Within LDA, substitutional Cd on the Ag site (CdAg) in trigonal Ag1 Cu2 In2 Ni1 [P3m1, No. 156] (on 1 of 6 sublattice sites) (remark: doubtful: it includes the strain energy of another functional's geometry) is found to have a substitution energy of 0.00 eV.
Ag substituting for Ni (site 3 of 4) in Fe3Co2Ni7 [Pm] (1 in 14) was studied in PBEsol, where its unit cell dimension a equals 4.985 Å, its unit cell dimension b equals 3.501 Å, its c equals 7.855 Å, its doped-site bond distance d_avg, averaged over the 12 nearest neighbours equals 2.551 Å and its relative change in volume per atom equals 2.596 %.